intermetallic FeAl (Pnma); DFT (r2SCAN); net magnetic moment μ: 1.15 Bohr magnetons per atom